Calculated properties

Formula, Case, Method, Remark, Mean optical permittivity
"HfO2 in the tetragonal P42/nmc structure with Ca replacing 6.25% of the cations, charge-balanced by vacancies on 3.12% of the O sites", "coherent with the (001) plane of the polar phase at -2% biaxial strain, in its own most stable orientation, one SQS supercell (Hf30Ca2O62)", DFT (r2SCAN), "not checked against measurements; the tetragonal cell is distorted, and is tetragonal only on average", 4.62